Calculated properties

At the DFT-PBEsol level, rhombohedral CoNiTi$_2$O$_6$ [R3, no. 146] (remark: not the ground state) shows a total magnetic moment per atom of 0.50 μB/atom. According to DFT (LDA), a 2D slab of trigonal iron thiogallate [P$\bar{3}$m1, no. 164] (1 ML) has a total magnetic moment per atom of 0.53 μB/atom. According to DFT-PBE, the (111) surface of Ni [Fm-3m] (5.9 Å film) has a total magnetic moment per atom of 0.70 μB/atom. According to DFT (LDA), MnFe2Co [P4mm] has a total magnetic moment per atom of 2.02 μB/atom. According to DFT-PBE, the (11-20) surface of NiFe [P-6m2] (7.4 Å film) has a total magnetic moment per atom of 1.69 μB/atom. According to rSCAN, tetragonal V$_2$FeCoPd$_6$Ni$_6$ [I$\bar{4}$2m, no. 121] has a total magnetic moment per atom of 0.73 μB/atom. According to AM05, tetragonal K$_2$ReI$_4$Cl$_2$ [I4/mmm, no. 139] has a total magnetic moment per atom of 0.33 μB/atom. According to DFT (LDA), V2MnFe [P4/mmm] has a total magnetic moment per atom of 0.11 μB/atom. According to DFT-PBE, a (001)-oriented surface of orthorhombic Pd$_2$Ni$_3$ [Immm, no. 71] (film 13.5 angstroms in thickness) has a total magnetic moment per atom of 0.57 μB/atom. According to DFT-PBE, orthorhombic CoCrFeO$_4$ [Imma, no. 74] (remark: not the ground state) has a total magnetic moment per atom of 1.00 μB/atom. As measured, CoCrFeO4 (spinel, Fd-3m) has a saturation moment per atom of 0.143 μB (4 K). According to DFT-PBEsol, the (11-20) surface of CoCu [P-6m2] (6.1 Å film) has a total magnetic moment per atom of 0.87 μB/atom. According to DFT-PBE, a (001)-oriented surface of NaCl-type terbium nitride (film 4.9 angstroms in thickness) has a total magnetic moment per atom of 3.01 μB/atom.